Al4Zr2C5 [R-3m], (0001) biaxial strain, ε∥ = +1.5%, ε⊥ = 0 by PBEsol → near-Fermi-level density of states (DOS, window half-width ≈ 0.4 eV) 0.174 states/eV per atom, strain energy Es 8.033 meV atom⁻¹, mean in-plane stress σ∥ (positive = tensile) 7.084 GPa
Sr5Ge3H [I4/mcm], constrained to the Ca5Ge3H lattice by r2SCAN (remark: doubtful) → near-Fermi-level density of states (DOS, window half-width ≈ 0.4 eV) 0.447 states/eV per atom
NbSn2 [Fddd], +1% uniaxial deformation along [010] by r2SCAN → near-Fermi-level density of states (DOS, window half-width ≈ 0.4 eV) 0.473 states/eV per atom
NbW2MoSe8 [Imm2], +1.5% equibiaxial strain in (010) by optB88-vdW (remark: doubtful) → near-Fermi-level density of states (DOS, window half-width ≈ 0.4 eV) 0.276 states/eV per atom
Nb2MoReS8 [Pmm2], uniaxially strained by +1.6% along [100], zero transverse strain by LDA → near-Fermi-level density of states (DOS, window half-width ≈ 0.4 eV) 0.245 states/eV per atom
WCr3O8 [Pm] by revPBE → near-Fermi-level density of states (DOS, window half-width ≈ 0.4 eV) 0.310 states/eV per atom, spin polarization near EF 75.43 %, maximum local spin moment 2.565 Bohr magnetons
β-Ag2Te [P21/c] by rSCAN → near-Fermi-level density of states (DOS, window half-width ≈ 0.4 eV) 0.041 states/eV per atom
SrAlSn [P63/mmc] by PBEsol → near-Fermi-level density of states (DOS, window half-width ≈ 0.4 eV) 0.212 states/eV per atom, Hill-averaged shear modulus GH 32.00 GPa, Young's modulus E in the Hill approximation 76.92 GPa, elastic tensor component C11 100.2 GPa, elastic tensor component C12 29.95 GPa, elastic tensor component C13 25.36 GPa
W3MoGeSi7 [Pmm2], +2.25% shear, axes [001] and [010] by PBEsol → near-Fermi-level density of states (DOS, window half-width ≈ 0.4 eV) 0.143 states/eV per atom, strain energy Es 4.364 meV atom⁻¹, σ_shear 4.570 GPa
Hg6S5Se [P-3m1], on the lattice of Pb6S5Se by PBEsol (remark: doubtful) → near-Fermi-level density of states (DOS, window half-width ≈ 0.4 eV) 0.423 states/eV per atom
TaW2MoS8 [P-6m2], -1% equibiaxial strain in (0001) by PBE+D3(BJ) → near-Fermi-level density of states (DOS, window half-width ≈ 0.4 eV) 0.174 states/eV per atom, strain energy Es 3.566 meV atom⁻¹, mean in-plane stress σ∥ (positive = tensile) -2.992 GPa
Zr5Mn5Si6 [P31m] by r2SCAN → near-Fermi-level density of states (DOS, window half-width ≈ 0.4 eV) 0.590 states/eV per atom, spin polarization near EF 2.08 %, maximum local spin moment 3.494 Bohr magnetons
In3Li5O4 [C2/m] by r2SCAN → near-Fermi-level density of states (DOS, window half-width ≈ 0.4 eV) 0.162 states/eV per atom
NbTi2Mo3N6 [P3m1], under 2.5 GPa pressure by LDA → near-Fermi-level density of states (DOS, window half-width ≈ 0.4 eV) 0.530 states/eV per atom
Au4In7Sb [Amm2], under 3 GPa pressure by LDA → near-Fermi-level density of states (DOS, window half-width ≈ 0.4 eV) 0.305 states/eV per atom
Nb2S5 [Pmm2] by SCAN → near-Fermi-level density of states (DOS, window half-width ≈ 0.4 eV) 0.330 states/eV per atom